Relaxed structures from a DFT study of the aqueous cleavage of the Ta-O bond of TaO(OH)2-OTaO(OH)2 (a cluster model of Ta2O5) by F⁻; no further explicit waters

They can include metastable forms and fragments. Learned potentials proposed many of the starting structures.

The reactants' complex (1 F, 4 H, 7 O and 2 Ta atoms, charge -1, singlet), relaxed in B3LYP-D4 in a continuum of water:
14
pbc="F F F"
O -2.798 1.558 0.91
Ta -1.211 1.485 0.129
O -1.103 2.811 -1.273
O 0.086 1.833 1.464
O -0.908 -0.295 -0.57
Ta 0.342 -1.772 -0.665
O 2.057 -1.145 -0.16
O -0.21 -3.217 0.493
O 0.469 -2.348 -2.334
F 2.313 0.76 1.396
H -1.832 3.396 -1.533
H 1.037 1.417 1.434
H -0.427 -4.113 0.193
H 2.184 -0.369 0.516

The products' complex (1 F, 4 H, 7 O and 2 Ta atoms, charge -1, singlet), relaxed in B3LYP-D4 in a continuum of water:
14
pbc="F F F"
O -1.776 1.692 2.666
Ta -0.901 0.87 1.369
O 0.934 0.717 1.9
O -1.018 1.842 -0.309
O -1.664 -0.875 1.161
Ta 1.16 -1.321 -1.316
O 2.172 -0.771 0.075
O -0.207 -2.257 -0.594
O 0.408 0.26 -2.137
F 2.206 -2.431 -2.517
H 1.49 0.167 1.264
H -1.511 2.665 -0.451
H -1.176 -1.47 0.512
H -0.117 0.912 -1.622

An intermediate (1 F, 4 H, 7 O and 2 Ta atoms, charge -1, singlet), relaxed in B3LYP-D4 in a continuum of water:
14
pbc="F F F"
O -1.059 2.051 0.178
Ta -0.093 1.203 1.397
O -1.211 0.663 2.881
O 1.356 2.33 2.008
O 0.584 -0.311 0.508
Ta 0.61 -1.346 -1.236
O 2.195 -0.957 -1.926
O -0.661 0.014 -1.919
O -0.108 -2.603 -2.58
F 0.883 -2.896 -0.033
H -2.168 0.816 2.924
H 1.545 3.213 1.653
H -0.873 0.791 -1.366
H -1.001 -2.968 -2.489
